First-principles data

Compound  Space group  System  measured  Functional  Remark  Result
rhombohedral MgZnGe2O6  R3, rhombohedral  -  -  DFT (r2SCAN)  -  hole effective mass (harmonic mean over directions) 2.314 m_0
β-gallium(II) selenide  P63/mmc, hexagonal  under biaxial strain of -1.2% in the (0001) plane  unstrained GaSe (hexagonal, P63/mmc): hole mass = 0.8 m_e (in the basal plane)  PBEsol+D3(BJ)  -  hole effective mass (harmonic mean over directions) 0.230 m_0
trigonal ordered AlSb0.25As0.75  P3m1, trigonal  -  -  DFT (LDA)  -  hole effective mass (harmonic mean over directions) 0.269 m_0; Voigt–Reuss–Hill shear modulus 38.21 GPa; Young's modulus E in the Hill approximation 96.64 GPa; C11 124.5 GPa; C12 45.24 GPa
HfPtSn  F-43m  -  -  DFT-PBE  -  hole effective mass (harmonic mean over directions) 0.398 m_0
trigonal ordered Ge0.2Si0.8C  P3m1, trigonal  -  -  DFT-PBE  -  hole effective mass (harmonic mean over directions) 0.554 m_0
monoclinic LaScO3 (lanthanum scandate)  C2/m, monoclinic  under biaxial strain of -0.5% in the (100) plane  -  DFT (r2SCAN)  -  hole effective mass (harmonic mean over directions) 1.689 m_0; E(ε) − E(0) 0.593 meV per atom; average of the two in-plane principal stresses (tension taken as positive) -1.013 GPa
monoclinic Sc2BiFeO6  Cm, monoclinic  -  -  PBE+U  doubtful  hole effective mass (harmonic mean over directions) 1.303 m_0
rhombohedral ordered AlP0.875As0.125  R3, rhombohedral  -  -  optB88-vdW  -  hole effective mass (harmonic mean over directions) 0.305 m_0
orthorhombic tridymite (SiO2)  C2221  -  -  DFT-PBE  doubtful  hole effective mass (harmonic mean over directions) 2.442 m_0
ordered GaTe0.5Se0.5  -  two-dimensional structure  -  DFT (r2SCAN)  -  hole effective mass (harmonic mean over directions) 0.207 m_0; average two-dimensional elastic modulus E2D 70.72 N/m
tetragonal MgAl2HfO6  P4/mmm, tetragonal  -  -  DFT-PBEsol  doubtful  hole effective mass (harmonic mean over directions) 0.914 m_0
rhombohedral CdPbSTe  R3m, rhombohedral  -  -  DFT-PBE  -  hole effective mass (harmonic mean over directions) 0.757 m_0
hexagonal AlB2N3  P63/mmc, hexagonal  at 6 GPa  -  GLLB-SC  -  hole effective mass (harmonic mean over directions) 1.355 m_0
WMoSe4  P-6m2  -1.6% biaxial strain in the (0001) plane  -  DFT (LDA)  -  hole effective mass (harmonic mean over directions) 1.018 m_0; E(ε) − E(0) 8.164 meV per atom; average of the two in-plane principal stresses (tension taken as positive) -4.111 GPa
tetragonal LiAsO2 (lithium metaarsenite)  P4mm, tetragonal  -  -  rev-vdW-DF2  doubtful  hole effective mass (harmonic mean over directions) 1.125 m_0
InGaSSe  -  two-dimensional structure, -1% in-plane biaxial strain  -  MS2  -  hole effective mass (harmonic mean over directions) 0.297 m_0
rhombohedral LaBi2FeO6  R3, rhombohedral  -  -  DFT-PBEsol  doubtful  hole effective mass (harmonic mean over directions) 2.035 m_0
rhombohedral InGaAl2O6  R3, rhombohedral  (10-10) plane strained biaxially by -3.6%, remaining dimensions unchanged  -  DFT-PBEsol  doubtful  hole effective mass (harmonic mean over directions) 1.569 m_0
ZnTe (zinc telluride)  -  -  hole mass = 0.6 m_e (zincblende)  DFT-PBE  -  hole effective mass (harmonic mean over directions) 0.179 m_0
tetragonal ordered Sc0.5Al0.5N  P-4m2, tetragonal  -  -  DFT-PBE  -  hole effective mass (harmonic mean over directions) 1.948 m_0
orthorhombic LiSe2NbO7  Cmcm, orthorhombic  -  -  PBE+D3(BJ)  -  hole effective mass (harmonic mean over directions) 1.107 m_0
orthorhombic perovskite BTO  -  -  -  DFT (LDA)  doubtful  hole effective mass (harmonic mean over directions) 1.153 m_0
BiI3  -  sheet  -  DFT (r2SCAN)  -  hole effective mass (harmonic mean over directions) 1.712 m_0
Mg2GeSiN4  Pc  +4.5% shear strain between [100] and [010]  -  DFT (r2SCAN)  -  hole effective mass (harmonic mean over directions) 1.700 m_0; E(ε) − E(0) 6.030 meV per atom; shear component of the stress tensor 3.839 GPa